Hf1 Ni3 O5 (Pmma)
functional: r2SCAN+U
total magnetic moment per atom: 0.00 μ_B/atom